At the PBEsol level, the CHf4N (100) surface [Cmmm] (thickness t = 3.8 Å) shows a work function of 3.50 eV. At the r²SCAN level, the MoN2Ti3 (010) surface [Imm2] (thickness t = 8.3 Å) shows a work function of 3.58 eV. At the LDA level, a (110)-oriented slab of CoFe (thickness ≈ 12 Å, Ti substituted for the outermost Fe) shows a work function of 4.50 eV. Experimentally, Al (α-Al, fcc, Fm-3m) has a work function of 4.28 eV. According to revPBE+D3(BJ), the hcp Al (10-10) surface (thickness t = 9.8 Å) has a work function of 3.95 eV. At the AM05 level, the (0001) surface of InAl3 [P63/mmc] (7.7 Å film) shows a work function of 3.86 eV. According to PBE, the MoPt2-type Pt2V (010) surface [Immm] (thickness t = 5.7 Å) has a work function of 4.31 eV. According to optB86b-vdW, the CsCl-type AlRh (110) surface (thickness t = 4.2 Å) has a work function of 4.96 eV. At the rev-vdW-DF2 level, a two-dimensional structure of BiGe2Sb3Te8 [Cm] (2-layer stack) (remark: doubtful) shows a work function of 4.45 eV.